crystal	space group	case	method	remark	result
SrCd$_3$In$_6$O$_{12}$Te	R3m, No. 160	-	DFT-r2SCAN	doubtful	hole conductivity effective mass (directional harmonic mean) 5.862 m_0
Mn$_7$S$_3$Te$_4$	Imm2, No. 44	-	DFT-PBEsol	not the ground state	total magnetic moment per atom 2.37 μ_B/atom
AgInTe$_2$O$_8$	C2/m, No. 12	(001) plane strained biaxially by +3%	DFT-HSE06	-	calculated band gap E$_g$ 1.90 eV
ScIrGa2	Cmcm	+3% uniaxial strain along [010], other dimensions held	DFT-r2SCAN	without LO-TO splitting	maximum zone-center phonon frequency (no LO-TO splitting) 229 cm-1